DFT results

compound; symmetry; theory; pressure derivative of the band gap [meV/GPa]; theoretical band gap volume deformation potential [eV]; theoretical direct-gap volume deformation potential a_V [eV]; bulk modulus −V(∂P/∂V) [GPa]
potassium strontium vanadate (KSrVO₄); Pnma; r2SCAN; 10.6; -0.63; -0.49; 59.6